First-principles data

Compound  Symmetry  Functional  Result
tetragonal NiLi2Si  P4/nmm, #129  r2SCAN meta-GGA  average volume per atom 12.1 Å³/atom
hexagonal HgRb6Se4  P63mc, #186  a switching path (energies and Berry phases in r2SCAN+rVV10)  intrinsic coercive field 162.6 MV/cm
trigonal NbTeSe  P3m1, #156  r2SCAN+rVV10  magnetization M 0.00 Bohr magnetons per atom
tetragonal BiTlCs2F6  I4/m, #87  r2SCAN meta-GGA  mass density 5.72 g cm⁻³; energy relative to competing phases 13 meV per atom; crystal binding energy relative to isolated atoms 3.72 eV per atom
orthorhombic Ga3SbSe2Br2  Imm2, #44  HSE06 hybrid DFT  theoretical smallest direct gap 1.71 eV; mass density 4.05 g cm⁻³
rhombohedral Ta2Pb4TeSe3  R3m, #160  r2SCAN+rVV10  transport spin polarization (negative if minority spins dominate) 6 %; rms electron velocity at the Fermi level 6.00 10⁵ m/s; min. plasma freq. over all directions 1.18 eV; resistivity × mean free path (ρλ) 18.5 10⁻¹⁶ Ω m²; minimum ρλ over the transport axes 12.9 10⁻¹⁶ Ω m²; ρλ figure of merit along the least favorable axis 132.2 10⁻¹⁶ Ω m²
RbHClF  Pmn21  r2SCAN meta-GGA  static relative permittivity 4.8
ScIrGe  P-62m  r2SCAN+rVV10  theoretical band gap 0.00 eV
TiOI  Pmmn  rev-vdW-DF2  average volume per atom 20.7 Å³/atom
orthorhombic Ga3Y2  Cmcm, #63  r2SCAN meta-GGA  maximum magnetic moment on an individual atom 0.10 Bohr magnetons; saturation magnetic polarisation Js 0.03 T; unsigned degree of spin polarisation at EF 11 %; ferromagnetic stabilization energy relative to the lowest competing magnetic order 9 meV per magnetic atom
orthorhombic NaBF4  -  r2SCAN+rVV10  magnetization M 0.00 Bohr magnetons per atom
Pb2BiCl  R-3m  r2SCAN+rVV10  average volume per atom 32.0 Å³/atom